Calculated properties

* Y2Ge2O7 in P43212: an optimally tuned hybrid (PBE-based) optimally tuned α_SR 29.2 %, spatial spread of the Wannier orbital on which the hybrid functional is tuned 1.04 Å²
* ZrSnO4 in No. 65: an optimally tuned hybrid (PBE-based) optimally tuned α_SR 25.2 %, spatial spread of the Wannier orbital on which the hybrid functional is tuned 0.95 Å²
* KSb in P21/c: an optimally tuned hybrid (PBE-based) optimally tuned α_SR 26.4 %, spatial spread of the Wannier orbital on which the hybrid functional is tuned 7.75 Å²
* MgHgSn2P4 in No. 82: an optimally tuned hybrid (PBE-based) optimally tuned α_SR 20.8 %, spatial spread of the Wannier orbital on which the hybrid functional is tuned 3.12 Å²